Calculated properties

r²SCAN run on Si (No. 227), Ga dopant on the Si lattice site at the Shockley partial with 90° between its line and Burgers vector, Burgers vector 1/6⟨112⟩, line along ⟨110⟩, glide plane (111), core structure: glide set, with the double-period reconstruction, one defect per 15.4 Å of line (remark: this method missed its lab check) finished: binding energy to the dislocation (positive if they attract, Fermi level 0.07 eV above the valence band) = 0.37 eV, binding energy to the dislocation (positive if they attract, Fermi level 0.59 eV above the valence band) = 0.37 eV